Computed values

compound  case  theory  remark  Fermi level, counted upwards from the conduction band minimum, at which the ion takes two electrons and parts into a neutral O vacancy and a distant ion (charge +1) [eV]
substitutional fluorine impurity (F_O) in low-density (4.75 g cm⁻³) amorphous InGaZnO4  first shell of the O site before the defect is introduced: Ga at 1.82 Å, In at 2.07 and 2.17 Å  DFT-r2SCAN  a learned potential made the glass; not checked against measurements; one site in one model  0.37